Calculated properties

1. BiSbSe2Te, ultrathin sheet: LDA theoretical widest gap near the Fermi level 0.857 eV, theoretical gap between filled and empty levels 0.857 eV
2. ordered ZnSe0.2Te0.8 (R3m, rhombohedral), Hg_Zn (site 1 of 5), site fraction 1/20: GGA-PBEsol theoretical widest gap near the Fermi level 0.547 eV, theoretical gap between filled and empty levels 0.547 eV